With ωB97M-V//ωB97X-D3(BJ), we obtain for gaseous As(OH)(OiPr)2 (name: hydroxydiisopropoxyarsine) a O 2p share of the orbital emptied by vertical ionization of 52 %, a As 4p share of the orbital emptied by vertical ionization of 17 %, a C 2p share of the orbital emptied by vertical ionization of 12 %, a As 4s share of the orbital emptied by vertical ionization of 11 % and a root-mean-square radius of the orbital emptied by vertical ionization of 2.0 Å.

Calculations on gaseous WOCl4(thf) (name: tetrachlorooxo(tetrahydrofuran)tungsten) with ωB97M-V//ωB97X-D3(BJ) (remark: an electronic state is unsure) yield a O 2p share of the orbital emptied by vertical ionization of 59 %, a H 1s share of the orbital emptied by vertical ionization of 18 %, a C 2p share of the orbital emptied by vertical ionization of 11 %, a Cl 3p share of the orbital emptied by vertical ionization of 10 % and a root-mean-square radius of the orbital emptied by vertical ionization of 1.8 Å.